r2SCAN+U run on ordered TiTa0.5Nb0.5O4 (P1) finished: shear elastic modulus = 77 GPa, elastic modulus = 205 GPa
DFT (r2SCAN) run on Ni3MnTi2Sb3 (C2) finished: compression modulus = 128 GPa
r2SCAN+rVV10 run on Ca2LaN2 (R-3m), (0001) surface finished: surface energy per unit area = 0.54 J m-2
r2SCAN+U run on FeGeO3 (P2/m) finished: maximum local magnetic moment = 3.44 μB, μ_0M = 0.00 T, energy of the lowest non-ferromagnetic order relative to the ferromagnetic state = -6.6 meV per magnetic atom
DFT (r2SCAN) run on Ba2NaSiO4F (I4/mcm) finished: magnetic moment per atom = 0.00 μB/atom
DFT (r2SCAN) run on Al2Ca3Si3S12 (Ia-3d) finished: E_f = -1.34 eV per atom
DFT (r2SCAN) run on VAg3Se4 (100) (P-43m) finished: surface energy per unit area = 0.30 J m-2
r2SCAN with the coupling to phonons run on Be2Pd (Fd-3m), spin-orbit: if heavy finished: r2SCAN electronic specific heat coefficient γ, including any spin-orbit correction = 5.24 mJ/(mol K²)
DFT (r2SCAN) run on Ge3N4 (I-43d) finished: E_f = -0.11 eV per atom; vs measured: Ge3N4 (phase not stated): formation enthalpy -65.3 kJ/mol (298 K)
hybrid DFT (HSE06) run on ZnTeO3 (Pbca) finished: theoretical band gap = 4.84 eV
DFT (r2SCAN) run on Ga8CuSc2 (P4/mmm) finished: magnetic moment per atom = 0.00 μB/atom
DFT (r2SCAN) run on C1b SnAuMn (310) finished: surface energy per unit area = 1.10 J m-2
hybrid DFT (HSE06) run on ordered Mg0.8Zn0.2S (P3m1) finished: E_f = -1.40 eV per atom
r2SCAN+U run on MnCo2MgO6 (R3) finished: mean atomic volume = 9.0 Å³ per atom
DFT-PBEsol run on PdRh2NiY4 (01-18) (R-3m), no spin finished: surface energy per unit area = 1.25 J m-2
DFT-PBEsol run on Y3Sr2N4 (R-3m) finished: density = 5.06 g/cc, decomposition energy (negative if stable) = 46 meV/atom, electronic density of states at the Fermi level N(E_F) = 0.15 per eV per atom